Relaxed structures from a DFT study of Sn on Ga's site at the As core of the 90° Shockley partial in GaAs (F-43m)

They can include metastable forms and reference structures, such as a clean host or a free molecule. Learned potentials proposed many of the starting structures, and made any amorphous part.

The defect in the dipole's cell (As288Ga287Sn, charge -1), relaxed in r2SCAN:
576
Lattice="19.6274 -19.6999 0.0151 21.968 19.6999 -0.0305 0 0 16.0337" pbc="T T T"
Ga 22.724 -15.994 0.01
As 15.682 -13.533 0.008
As 22.625 -13.537 0.009
Ga 18.004 -12.71 0.011
As 10.976 -10.259 0.018
As 17.969 -10.251 0.01
As 24.879 -10.232 0.005
Ga 20.289 -9.436 0.01
As 20.317 -6.981 0.014
As 27.201 -6.986 0.008
Ga 22.633 -6.157 0.012
Ga 29.504 -6.191 0.02
Ga 8.594 -6.112 0.016
Ga 15.701 -6.142 0.004
As 8.503 -3.657 0.016
As 15.825 -3.687 0.001
As 22.739 -3.704 0.019
As 29.544 -3.747 0.014
Ga 3.813 -2.863 0.01
Ga 18.185 -2.874 0.01
Ga 25.051 -2.87 0.008
As 18.516 -0.43 0.01
As 25.298 -0.425 0.037
Ga 1.12 0.417 0.018
Ga 20.835 0.415 0.001
As 28.112 2.81 0.021
As 35.458 2.818 0.003
As 21.129 2.865 0.01
As 14.356 2.999 -0.005
Ga 16.639 3.746 0.006
Ga 23.459 3.699 0.017
Ga 37.764 3.709 -0.016
As 30.589 6.079 0.022
As 16.71 6.18 0.006
As 23.576 6.158 0.006
Ga 32.927 6.948 -0.005
Ga 19.003 6.987 0.001
Ga 25.901 6.983 0.017
As 12.132 9.415 -0.015
As 19.023 9.434 -0.001
As 25.941 9.443 0
Ga 14.43 10.206 0.018
Ga 21.318 10.263 -0.008
Ga 28.265 10.269 0.012
As 14.406 12.641 0.048
As 21.282 12.717 -0.017
As 28.244 12.731 -0.009
Ga 16.689 13.462 -0.018
Ga 23.582 13.544 -0.017
Ga 18.857 16.794 -0.026
As 3.458 -0.413 0.077
Ga 7.909 0.401 0.058
Ga 30.508 3.579 0.11
Ga 31.85 -3.026 0.161
Ga 13.881 0.618 0.275
As 32.367 -0.634 0.601
Ga 11.639 0.611 1.308
As 34.677 -0.608 1.717
Ga 12.176 -6.05 1.944
As 12.238 -3.568 1.855
As 28.686 -0.457 1.948
As 10.966 2.933 1.899
Ga 8.704 7.016 1.949
As 16.99 -16.818 2.007
Ga 19.291 -15.983 2.013
As 19.173 -13.532 2.012
As 26.047 -13.503 1.991
Ga 14.467 -12.748 2.011
Ga 21.479 -12.712 2.011
As 14.463 -10.265 2.008
As 21.441 -10.259 2.011
As 28.307 -10.255 1.992
Ga 30.617 -9.504 2.002
Ga 9.812 -9.389 2.026
Ga 16.799 -9.435 2.016
Ga 23.743 -9.429 2.012
As 30.606 -7.081 2.007
As 16.834 -6.969 2.024
As 23.768 -6.98 2.013
As 9.826 -6.897 2.014
Ga 19.172 -6.157 2.02
Ga 26.074 -6.166 2.008
As 5.027 -3.666 2.023
As 19.29 -3.699 2.031
As 26.157 -3.714 2.008
Ga 35.102 -3.017 1.979
Ga 21.624 -2.865 2.023
Ga 28.464 -2.917 2.014
Ga 14.681 -2.811 1.986
As 21.882 -0.413 2.042
Ga 17.49 0.405 2.043
Ga 24.206 0.43 2.022
Ga 39.306 0.429 1.97
As 4.24 2.874 1.999
As 17.71 2.861 2.012
As 24.607 2.872 2.021
Ga 34.143 3.565 1.992
Ga 20.012 3.693 2.018
Ga 26.983 3.681 2.024
Ga 6.493 3.757 1.962
Ga 13.209 3.82 1.973
As 20.125 6.149 2.008
As 27.072 6.15 2.017
As 34.095 6.068 1.987
As 13.268 6.238 2.003
Ga 29.423 6.94 2.033
Ga 15.574 6.979 2.01
Ga 22.431 6.985 2.01
As 15.583 9.413 2.016
As 22.47 9.444 2
As 29.459 9.43 2.008
Ga 17.871 10.236 2.004
Ga 24.781 10.276 2.003
As 17.837 12.682 1.995
As 24.76 12.735 1.992
Ga 20.119 13.52 1.989
Ga 27.077 13.575 1.998
As 20.017 15.972 1.974
Ga 22.293 16.815 1.975
As 21.984 19.272 1.984
Ga 32.892 -6.301 2.092
Ga 7.347 -2.788 2.063
As 15.2 -0.402 2.067
Ga 4.655 0.426 2.065
As 31.69 2.745 2.117
As 32.856 -3.873 2.184
As 7.037 -0.335 2.204
Ga 30.962 0.363 2.338
As 11.75 -0.361 3.636
Ga 35.719 0.4 3.825
Ga 11.19 -2.749 3.915
As 38.105 -0.43 3.901
Ga 27.635 0.384 3.947
Ga 9.856 3.805 3.929
As 9.845 6.235 3.945
As 20.445 -16.823 4.015
Ga 22.735 -15.992 4.021
As 15.677 -13.544 4.009
As 22.621 -13.542 4.016
Ga 18 -12.718 4.013
Ga 24.912 -12.718 4.011
As 10.978 -10.263 4.021
As 17.972 -10.26 4.014
As 24.867 -10.273 4.013
Ga 27.162 -9.474 4.003
Ga 13.302 -9.388 4.003
Ga 20.292 -9.44 4.015
As 20.327 -6.984 4.018
As 27.157 -7.043 4.012
As 13.32 -6.9 3.984
Ga 29.468 -6.331 4.01
Ga 22.642 -6.153 4.016
Ga 15.677 -6.111 4.026
Ga 8.671 -5.998 4.024
As 29.45 -3.92 3.999
As 36.241 -3.766 3.999
As 22.755 -3.7 4.019
As 15.769 -3.646 4.04
As 8.699 -3.492 4.03
Ga 3.789 -2.874 4.015
Ga 18.151 -2.855 4.035
Ga 25.072 -2.875 4.013
As 3.454 -0.42 4.018
As 25.322 -0.421 4.013
Ga 1.139 0.422 3.996
As 28.133 2.821 4.038
As 35.417 2.848 3.972
As 14.279 2.868 3.963
As 21.139 2.869 4.024
As 7.572 3 3.992
Ga 16.576 3.676 4.009
Ga 23.47 3.709 4.02
Ga 37.751 3.697 3.967
As 16.681 6.128 4.011
As 23.587 6.17 4.014
Ga 32.932 6.942 3.999
Ga 12.137 7.018 4.006
Ga 18.978 6.956 4.01
Ga 25.915 6.999 4.013
As 12.13 9.443 4.01
As 19.012 9.408 4.003
As 25.964 9.467 4.005
Ga 14.441 10.189 4.026
Ga 21.307 10.248 4.004
Ga 28.296 10.306 4.002
As 21.275 12.703 3.993
As 28.305 12.789 3.994
Ga 16.689 13.484 4.001
Ga 23.573 13.534 3.993
As 23.463 15.987 3.981
Ga 18.857 16.816 3.964
As 18.482 -0.41 4.105
Ga 14.047 0.395 4.055
Ga 20.816 0.42 4.072
Ga 30.555 3.597 4.108
As 30.59 6.09 4.056
As 14.428 12.614 4.051
Ga 31.668 -3.056 4.186
Ga 8.072 0.613 4.292
As 31.142 -0.649 4.669
Ga 10.308 0.602 5.332
As 28.88 -0.618 5.795
As 34.814 -0.475 5.874
Ga 39.259 0.416 5.921
As 10.937 2.925 5.91
As 16.965 -16.826 6.004
Ga 19.275 -15.996 6.015
As 19.164 -13.54 6.02
As 26.045 -13.501 6.029
Ga 14.509 -12.702 6.013
Ga 21.472 -12.72 6.022
As 21.434 -10.265 6.022
As 28.31 -10.256 6.007
As 14.486 -10.234 6.003
Ga 30.612 -9.479 6.032
Ga 9.814 -9.389 6.022
Ga 16.818 -9.423 6.017
Ga 23.737 -9.438 6.016
As 30.604 -7.052 6.038
As 16.855 -6.964 6.014
As 23.76 -6.989 6.022
As 9.826 -6.899 6.026
Ga 19.191 -6.152 6.022
Ga 26.067 -6.195 6.021
Ga 12.173 -6.051 6.008
As 5.002 -3.696 6.011
As 19.317 -3.698 6.022
As 26.134 -3.749 6.025
As 12.224 -3.565 6.009
Ga 28.44 -3.022 5.995
Ga 21.655 -2.865 6.029
Ga 35.083 -2.942 5.982
Ga 7.307 -2.809 6.013
As 21.975 -0.418 6.044
Ga 24.299 0.43 6.038
As 4.235 2.879 6.014
As 17.685 2.861 6.024
As 24.612 2.88 6.026
Ga 13.228 3.715 5.976
Ga 20.002 3.686 6.021
Ga 26.97 3.694 6.011
Ga 34.232 3.682 6.012
Ga 6.499 3.76 6.021
As 20.117 6.146 6.018
As 34.156 6.149 5.997
As 13.254 6.164 5.996
As 27.071 6.159 6.018
Ga 15.555 6.949 6.014
Ga 8.71 7.007 5.968
Ga 22.427 6.979 6.014
Ga 29.412 6.978 6.026
As 15.579 9.385 6.023
As 22.466 9.436 6.009
As 29.453 9.455 6.013
Ga 17.868 10.219 6.005
Ga 24.778 10.263 6.006
As 17.842 12.664 5.994
As 24.75 12.72 5.997
Ga 20.118 13.528 5.993
Ga 27.064 13.551 5.991
As 20.015 15.985 5.972
Ga 22.293 16.827 5.981
As 21.986 19.286 5.963
Ga 32.905 -6.302 6.061
As 32.876 -3.873 6.108
Ga 14.635 -2.782 6.066
As 6.753 -0.4 6.096
Ga 4.476 0.417 6.056
Ga 17.301 0.417 6.098
As 31.908 2.808 6.1
As 14.912 -0.332 6.212
Ga 32.558 0.406 6.329
As 10.198 -0.386 7.64
Ga 10.813 -2.772 7.915
Ga 35.926 0.364 7.875
Ga 9.87 3.775 7.93
As 20.432 -16.824 8.024
Ga 22.723 -15.993 8.027
As 15.685 -13.532 8.019
As 22.625 -13.536 8.026
Ga 18.006 -12.708 8.026
Ga 24.907 -12.674 8.02
As 10.982 -10.246 8.03
As 17.974 -10.247 8.026
As 24.881 -10.232 8.022
Ga 13.318 -9.411 8.011
Ga 20.295 -9.431 8.027
Ga 27.185 -9.429 8.012
As 20.33 -6.973 8.031
As 27.205 -6.984 8.027
As 13.355 -6.94 7.991
Ga 29.512 -6.197 8.042
Ga 8.594 -6.112 8.031
Ga 15.706 -6.137 8.021
Ga 22.65 -6.148 8.031
As 36.242 -3.796 7.967
As 8.502 -3.656 8.034
As 15.831 -3.683 8.019
As 22.775 -3.69 8.035
As 29.563 -3.745 8.039
Ga 3.811 -2.863 8.027
Ga 18.193 -2.869 8.031
Ga 25.103 -2.867 8.039
As 18.531 -0.425 8.034
As 25.511 -0.422 7.974
As 38.234 -0.439 7.956
Ga 1.114 0.417 8.035
Ga 20.858 0.415 8.032
Ga 27.914 0.391 7.978
As 28.183 2.846 7.988
As 35.458 2.816 7.988
As 7.628 2.881 8.002
As 21.134 2.867 8.027
As 14.353 3 8.014
Ga 30.575 3.632 8.03
Ga 23.464 3.702 8.024
Ga 37.763 3.707 7.99
Ga 16.635 3.751 8.026
As 30.603 6.115 8.018
As 9.839 6.208 7.967
As 16.707 6.184 8.026
As 23.577 6.16 8.023
Ga 12.135 6.987 7.998
Ga 18.999 6.992 8.02
Ga 25.904 6.978 8.018
Ga 32.944 6.966 7.998
As 12.13 9.417 8.011
As 19.021 9.437 8.016
As 25.943 9.44 8.015
Ga 14.436 10.185 8.024
Ga 21.316 10.267 8.01
Ga 28.265 10.27 8.014
As 14.417 12.613 8.044
As 21.281 12.72 8.001
As 28.244 12.732 8.005
Ga 16.689 13.462 7.989
Ga 23.581 13.547 8.001
As 23.476 16.001 7.989
Ga 18.858 16.797 7.977
As 3.454 -0.413 8.094
Ga 7.909 0.4 8.076
Ga 31.883 -3.046 8.163
Ga 13.875 0.62 8.297
As 32.457 -0.655 8.555
Ga 11.635 0.613 9.328
As 34.713 -0.628 9.744
As 12.239 -3.565 9.871
As 10.964 2.934 9.918
As 16.984 -16.82 10.019
Ga 19.287 -15.984 10.029
As 19.173 -13.531 10.028
As 26.046 -13.501 10.009
Ga 14.488 -12.734 10.026
Ga 21.48 -12.71 10.029
As 14.473 -10.253 10.023
As 21.446 -10.255 10.029
As 28.305 -10.25 10.013
Ga 30.611 -9.489 10.027
Ga 9.819 -9.383 10.037
Ga 16.809 -9.427 10.032
Ga 23.749 -9.422 10.031
As 30.6 -7.063 10.043
As 16.845 -6.96 10.04
As 23.781 -6.971 10.033
As 9.828 -6.893 10.03
Ga 26.089 -6.152 10.033
Ga 19.185 -6.149 10.037
Ga 12.179 -6.046 9.959
As 5.025 -3.667 10.04
As 19.312 -3.69 10.045
As 26.201 -3.699 10.043
Ga 35.127 -3.04 9.987
Ga 21.655 -2.858 10.039
Ga 14.682 -2.808 10.001
As 21.987 -0.411 10.03
As 28.847 -0.45 10.046
Ga 24.362 0.407 10.007
Ga 39.281 0.425 9.98
As 31.786 2.735 10
As 4.238 2.874 10.016
As 17.711 2.866 10.028
As 24.625 2.865 10.02
Ga 34.215 3.597 9.995
Ga 20.014 3.697 10.032
Ga 26.988 3.669 9.998
Ga 6.491 3.759 9.979
Ga 13.207 3.822 9.991
As 27.08 6.14 10.021
As 34.117 6.09 9.994
As 13.267 6.24 10.023
As 20.124 6.153 10.024
Ga 8.703 7.02 9.968
Ga 15.572 6.983 10.03
Ga 22.431 6.987 10.025
Ga 29.414 6.967 10.006
As 15.58 9.416 10.037
As 22.469 9.445 10.017
As 29.459 9.448 10.019
Ga 17.867 10.24 10.02
Ga 24.781 10.275 10.016
As 17.831 12.686 10.01
As 24.759 12.735 10.009
Ga 20.114 13.524 10.005
Ga 27.076 13.573 10.014
As 20.008 15.976 9.987
Ga 22.285 16.817 9.99
As 21.968 19.274 9.997
Ga 32.906 -6.343 10.083
Ga 28.522 -2.906 10.067
Ga 7.345 -2.789 10.08
As 15.201 -0.399 10.082
Ga 4.651 0.426 10.082
Ga 17.49 0.409 10.057
As 32.904 -3.938 10.153
As 7.034 -0.335 10.222
Ga 31.189 0.334 10.335
As 11.749 -0.361 11.654
Ga 11.19 -2.749 11.932
As 38.101 -0.432 11.927
Ga 35.71 0.385 11.867
Ga 9.855 3.807 11.946
As 20.442 -16.822 12.032
Ga 22.733 -15.99 12.038
As 15.68 -13.546 12.028
As 22.623 -13.538 12.033
Ga 18.003 -12.717 12.031
Ga 24.914 -12.709 12.028
As 17.975 -10.258 12.032
As 24.874 -10.262 12.032
As 10.988 -10.244 12.039
Ga 27.169 -9.45 12.023
Ga 13.314 -9.378 12.02
Ga 20.295 -9.438 12.033
As 20.333 -6.982 12.035
As 27.174 -7.015 12.038
As 13.325 -6.892 12
Ga 29.472 -6.244 12.044
Ga 15.683 -6.106 12.041
Ga 22.649 -6.149 12.037
Ga 8.672 -5.999 12.042
As 36.241 -3.773 12.025
As 22.773 -3.697 12.038
As 8.699 -3.493 12.047
Ga 3.784 -2.875 12.032
Ga 18.159 -2.851 12.042
As 3.447 -0.42 12.033
As 25.401 -0.43 12.044
Ga 1.129 0.422 12.01
As 35.422 2.839 11.996
As 14.28 2.869 11.978
As 21.148 2.868 12.03
As 7.572 3.001 12.009
Ga 16.576 3.68 12.025
Ga 23.482 3.699 12.031
Ga 37.757 3.692 11.989
As 16.679 6.134 12.031
As 9.845 6.238 11.963
As 23.59 6.162 12.024
Ga 12.135 7.023 12.024
Ga 18.978 6.96 12.027
Ga 25.917 6.991 12.024
Ga 32.988 6.969 12.015
As 12.128 9.448 12.029
As 19.009 9.412 12.02
As 25.965 9.46 12.016
Ga 21.305 10.25 12.02
Ga 28.293 10.305 12.022
As 21.27 12.706 12.01
As 28.305 12.788 12.012
Ga 16.685 13.48 12.02
Ga 23.569 13.534 12.009
As 23.457 15.988 11.997
Ga 18.853 16.814 11.985
As 29.52 -3.829 12.072
As 15.775 -3.642 12.052
Ga 31.801 -3.022 12.128
Ga 25.095 -2.874 12.052
As 18.508 -0.408 12.1
Ga 27.77 0.277 12.143
Ga 14.047 0.395 12.069
Ga 20.855 0.415 12.05
As 28.015 2.777 12.068
Sn 30.563 3.571 12.145
As 30.601 6.214 12.071
Ga 14.439 10.196 12.05
As 14.421 12.62 12.077
Ga 8.072 0.613 12.308
As 31.42 -0.681 12.464
Ga 10.308 0.603 13.348
Ga 39.259 0.412 13.947
As 10.938 2.926 13.926
As 16.962 -16.828 14.029
Ga 19.273 -15.997 14.035
As 19.164 -13.54 14.039
As 26.046 -13.498 14.045
Ga 14.514 -12.704 14.032
Ga 21.473 -12.717 14.039
As 21.438 -10.262 14.04
As 28.311 -10.251 14.024
As 14.485 -10.236 14.022
Ga 30.611 -9.464 14.046
Ga 9.817 -9.389 14.048
Ga 16.818 -9.424 14.033
Ga 23.741 -9.428 14.033
As 16.852 -6.966 14.03
As 23.769 -6.979 14.043
As 9.826 -6.899 14.044
Ga 19.187 -6.154 14.036
Ga 26.075 -6.159 14.043
Ga 12.174 -6.051 14.025
As 5.001 -3.698 14.027
As 19.31 -3.701 14.034
As 12.226 -3.565 14.024
Ga 35.095 -2.95 14.022
Ga 21.647 -2.87 14.037
Ga 7.306 -2.809 14.029
Ga 28.461 -2.832 14.043
As 34.878 -0.487 13.952
As 21.956 -0.422 14.043
Ga 24.276 0.414 14.038
As 4.235 2.88 14.03
As 17.69 2.86 14.035
As 24.599 2.87 14.047
Ga 13.229 3.715 13.991
Ga 20.008 3.682 14.031
Ga 34.269 3.679 14.044
Ga 6.498 3.762 14.037
As 20.12 6.142 14.03
As 34.157 6.144 14.026
As 13.255 6.163 14.01
As 27.062 6.166 14.039
Ga 8.71 7.012 13.984
Ga 15.554 6.956 14.035
Ga 22.431 6.974 14.029
As 15.575 9.396 14.05
As 22.466 9.432 14.022
As 29.452 9.462 14.037
Ga 17.867 10.221 14.025
Ga 24.779 10.26 14.022
As 17.838 12.666 14.015
As 24.75 12.718 14.011
Ga 20.114 13.528 14.012
Ga 27.064 13.549 14.01
As 20.01 15.985 13.996
Ga 22.29 16.826 14.001
As 21.987 19.286 13.984
As 30.604 -7.038 14.053
Ga 32.901 -6.274 14.092
As 32.876 -3.85 14.138
As 26.178 -3.716 14.059
Ga 14.637 -2.782 14.079
As 28.974 -0.462 14.108
As 6.752 -0.4 14.111
Ga 4.474 0.417 14.07
Ga 17.313 0.415 14.097
Ga 26.947 3.706 14.092
Ga 29.395 6.989 14.093
As 14.92 -0.332 14.22
Ga 32.589 0.317 14.297
As 31.963 2.749 14.259
As 10.198 -0.386 15.656
Ga 10.814 -2.773 15.931
Ga 27.633 0.347 15.929
Ga 35.96 0.38 15.924
Ga 9.871 3.775 15.946
As 20.434 -16.825 16.041
Ga 24.907 -12.674 16.037
Ga 13.311 -9.419 16.03
Ga 27.183 -9.429 16.027
As 13.351 -6.946 16.008
As 36.24 -3.799 16.01
As 38.254 -0.441 15.995
As 7.629 2.881 16.017
As 9.84 6.208 15.982
Ga 12.138 6.985 16.011
As 23.478 15.999 16.005
